DFT results

Within PW91, ZrTiTa2Si2 (space group Amm2, no. 38) (under 12 GPa pressure) is found to have a near-Fermi-level density of states (DOS, window half-width ≈ 0.2 eV) of 0.795 states/eV per atom.